Crystal & System & Functional & Remark & Result \\
\hline
appearance of Cl⁺ from gaseous MgCl(NH2) under electron impact (co-products: Mg(NH2) + 2 e⁻) & - & B2GP-PLYP-D3(BJ)//ωB97X-D3(BJ) & not checked against measurements & thermochemical threshold energy at 0 K 17.67 eV \\
the gas-phase reaction MnCp2 + HF → MnCpF + CpH & - & ωB97M(2)//PBE0-D3(BJ) & not checked against measurements; a ground state's spin is unsure & reaction enthalpy at 298 K -10.3 kJ/mol \\
gas-phase dissociative ionization e⁻ + EtCOOH → C2H5 + HOCO⁺ + 2 e⁻ & parent molecule: propionic acid & CCSD(T)//ωB97X-D3(BJ) & - & thermochemical threshold energy at 0 K 12.02 eV \\
monoclinic P21/c ZrO2 with 6.25% of the cation sites substituted by Mo and 3.12% left vacant for charge compensation & stress-free, one quasi-random Zr29Mo2O64 cell & LDA & not checked against measurements & energy relative to the polar Pca21 phase -38.7 meV per formula unit \\
free-standing Hf0.5Zr0.5O2 slab (parent phase: polar orthorhombic Pca21, orientation: (111), cation layers: 5) & polar axis c, Hf and Zr in alternate planes, with 1 H2O taken up on each face per 45 Å² cell & PBEsol on r2SCAN+rVV10 geometries & not checked against measurements & energy of the crystal that it was cut from relative to the bulk monoclinic (P21/c) phase 55.2 meV per cation \\
wurtzite AlN doped with 16.7% Sc on the cation sites & (0001) film at +2% biaxial strain, one quasi-random Al40Sc8N48 cell, single domain & r2SCAN+rVV10 & - & clamped-ion piezoelectric constant e33 -0.36 C/m²; internal-strain part of the piezoelectric constant e33 2.93 C/m²; clamped-ion elastic constant C33 381 GPa \\
H2 adsorbed on Ru(0001) & - & RPBE//rev-vdW-DF2 & the same calculation in rev-vdW-DF2 missed its lab check on binding energies & harmonic free energy of adsorption at 10 Pa (200 °C) 0.64 eV; harmonic free energy of adsorption at 10 Pa (300 °C) 0.83 eV; harmonic free energy of adsorption at 10 Pa (400 °C) 1.02 eV \\
bond cleavage in isolated TeH(SH)⁻ giving TeH + SH⁻ & - & ωB97M-V//ωB97X-D3(BJ) & not checked against measurements & dissociation energy at 0 K 0.87 eV \\